First-principles data

At the CCSD(T)//ωB97X-D3(BJ) level, the gas-phase ion-pair formation e⁻ + GaHBr2 → GaHBr⁺ + Br⁻ + e⁻ (remark: not checked against measurements) shows a thermochemical threshold energy at 0 K of 7.86 eV.
According to ωB97M-V//r2SCAN+rVV10, the etch step H(g) → H (on its neighbour O), with none of the surface's bonds parted (the first reaction of H• near the Si-O back bond of (*O)2(*S)SiF; S in place of one of the site's O neighbours) on α-cristobalite SiO2(101) with 4.9 single silanols per nm² (1.63 nm² cell) (remark: not checked against measurements) has an adsorption energy before reaction (negative if bound) of 0.04 eV and a reaction energy (from the separated reactants to the product) of 0.89 eV.